Computed values

formula, symmetry, system, functional, remark, result
KZnBi, #129, -, DFT (PBEsol), without LO-TO splitting, maximum zone-center phonon frequency (no LO-TO splitting) 153 cm^-1
WSiC2, #160, -, WC, -, density of states within about 0.2 eV of the Fermi energy 0.402 states/eV per atom; mean Fermi velocity ⟨v_F⟩ 3.439 10⁵ m/s
URh2Pb2, #139, -, PBEsol+SOC, -, density of states within about 0.4 eV of the Fermi energy 1.596 states/eV per atom; largest local magnetic moment (spin contribution) 2.237 μB; maximum absolute m_orb over all atomic sites 3.744 μB
C18H12Br4, #2, at 8 GPa, HSE06+D3(BJ), -, calculated E_gap 1.74 eV
Ti5ZnTl2, I4/mmm, -, DFT (PBEsol), -, density of states within about 0.2 eV of the Fermi energy 1.083 states/eV per atom
C8H4As2, P21/c, at 2 GPa, r2SCAN+D3(BJ), -, electron band mass 0.75 m0
Pb2HfS4, #55, -, PET-OMAD-S (machine-learned potential), -, bulk elastic modulus 46 GPa
Ga2SSe2, #9, -, PBEsol+D3(BJ), -, calculated direct band gap 1.512 eV